Computed values

| Formula | Symmetry | Case | Functional | Remark | Result | experiment |
|---|---|---|---|---|---|---|
| GdLa3O | P4/mmm | - | DFT-HSE06 | - | compression modulus 48 GPa | - |
| GeBiSbTe4 | - | two-dimensional crystal, +1.2% biaxial strain in its plane | SCAN | - | theoretical smallest direct gap 0.486 eV | - |
| Tl2SCl4Br2 | I4/mmm | - | DFT-r2SCAN | - | CBM effective mass 0.49 m_e | - |
| URh2Pb2 | I4/mmm | - | DFT-HSE06 | - | magnetic moment per atom 0.00 μ_B/atom | - |
| SiC (carborundum) | P3m1 | +2% biaxial strain in the (11-20) plane, other dimensions held | MGGAC | - | CBM effective mass 0.36 m_e | unstrained SiC (α, P63mc): electron mass = 0.6 m_e (averaged effective mass) |
| Hg2Mn6S7Se | P3m1 | - | DFT-HSE06 | not the ground state | magnetic moment per atom 1.88 μ_B/atom | - |
| FeCoAl2 | P4/mmm | - | SCAN+rVV10 | - | DOS near EF (about ±0.2 eV) 0.259 states/eV per atom; mean Fermi speed 5.028 10⁵ m/s; DOS spin polarization near EF 40.84 %; max. atomic spin moment ms 1.238 μB | - |
| Cd2GeSiN4 | I-42m | +3% biaxial strain in the (001) plane, other dimensions held | DFT-PBEsol | doubtful: the gap is so narrow that the bands may be inverted | CBM effective mass 0.09 m_e | - |
| Ba2GaVO6 | Fm-3m | - | DFT-PBEsol | doubtful | hole eff. mass (directional harmonic avg.) 1.330 m_e | - |
| ordered GeS0.5Te0.5 | R3m | - | optB88-vdW | - | lowest zone-centre optic mode frequency (negative when imaginary) 60.32 cm-1 | - |
| Mn4WIn3 | P4/mmm | - | PBEsol+DMFT | - | maximum long-time d-shell magnetic moment in the paramagnetic phase 3.168 μB; largest instantaneous d-shell moment m_inst 3.385 μB | - |
| GdInS2 | R-3m | - | DFT-PBEsol | - | Voigt–Reuss–Hill shear modulus 25.88 GPa; modulus of elasticity (Hill average) 65.45 GPa; C11 80.88 GPa; C12 22.11 GPa; C13 31.15 GPa; C33 88.31 GPa | - |
| Cu2CdSnS2Se2 | P1 | P1 order with 50% unlike pairs | DFT-HSE06 | doubtful: it includes the strain energy of another functional's geometry | total energy with respect to the C2-ordered phase 20.90 meV per atom | - |
| InSb (indium monoantimonide) | Cmcm | +4.5% shear strain between [010] and [100] | DFT-r2SCAN | doubtful | strain energy per atom 4.447 meV per atom | - |
| Cu3BS4 | I-42m | - | PET-OMat-S (machine-learned potential) | - | atomic volume 15.9 Å³ per atom | - |
| Bi2Se3O10 | C2/c | - | rMS-RPBEl | doubtful: it includes the strain energy of another functional's geometry | E_form -0.76 eV/atom | - |